Simulation summary

tetragonal YPt2Si2 (space group #129) by PBE => electronic DOS in a window of about ±0.2 eV centered on the Fermi energy 0.492 states/eV per atom